Calculated properties

Formula  Symmetry  System  Method  Remark  Result
MgCu$_2$SiTe$_4$  I$\bar{4}$2m, tetragonal  neutral Cu vacancy defect (VCu), in the copper-rich limit  r2SCAN+rVV10  -  E$_f$ (unrelaxed) 0.41 eV
Fe$_4$ScP$_2$  P4$_2$/mnm, tetragonal  neutral Sc vacancy defect (VSc), in the scandium-rich limit  DFT-r2SCAN  -  E$_f$ (unrelaxed) 4.22 eV; ΔM$_{net}$ 0.6 μ_B
Ti$_6$C$_5$  C2/m, monoclinic  neutral C vacancy defect (VC), 4h site at (0, 0.17, 0.5), C-rich conditions  DFT-r2SCAN  -  E$_f$ (unrelaxed) 2.35 eV; ΔM$_{net}$ 0.0 μ_B
ZnAgF$_3$  R$\bar{3}$, rhombohedral  neutral Ag vacancy defect (VAg), in the silver-rich limit  DFT-r2SCAN  -  E$_f$ (unrelaxed) 1.72 eV; ΔM$_{net}$ 1 μ_B
Nb4GaC2P  P-6m2  neutral Nb vacancy, site 2g at 0 0 0.36, Nb-rich  DFT-r2SCAN  -  E$_f$ (unrelaxed) 3.81 eV; ΔM$_{net}$ 0.0 μ_B
Mg$_2$CaN$_2$  P$\bar{3}$m1, trigonal  neutral N vacancy defect (VN), in the nitrogen-rich limit  DFT-r2SCAN  -  E$_f$ (unrelaxed) 5.08 eV; ΔM$_{net}$ 1 μ_B
Be$_{13}$Ho  Fm$\bar{3}$c, cubic  neutral Ho vacancy defect (VHo), in the holmium-rich limit  DFT-r2SCAN  -  E$_f$ (unrelaxed) 5.17 eV
Pt$_6$Si$_5$  P2$_1$/m, monoclinic  neutral Si vacancy defect (VSi), Wyckoff 2e, x = 0.68, y = 0.25, z = 0.72, silicon-rich growth conditions  DFT-r2SCAN  ends as Pt on Si's site beside a vacancy of Pt  E$_f$ (unrelaxed) 2.39 eV; ΔM$_{net}$ 0.0 μ_B
Ta$_2$Bi$_4$O$_{11}$  P$\bar{1}$, triclinic  neutral O vacancy defect (VO), 2i, frac. coords. 0.09 0.61 0.12, μ_O at the O-rich limit  DFT-r2SCAN  -  E$_f$ (unrelaxed) 3.66 eV; ΔM$_{net}$ 0.0 μ_B
LiBiF4  I41/a  neutral F vacancy, F-rich  DFT-r2SCAN  -  E$_f$ (unrelaxed) 5.59 eV; ΔM$_{net}$ 1 μ_B
MnMgGe  P4/nmm, tetragonal  neutral Mg vacancy defect (VMg), in the magnesium-rich limit  DFT-r2SCAN  -  E$_f$ (unrelaxed) 1.73 eV; ΔM$_{net}$ 0.0 μ_B
Co$_2$Fe$_7$  P$\bar{3}$m1, trigonal  neutral Fe vacancy defect (VFe), lattice site 1a (0 0 0), μ_Fe at the Fe-rich limit  DFT-r2SCAN  -  E$_f$ (unrelaxed) 1.97 eV; ΔM$_{net}$ -1.5 μ_B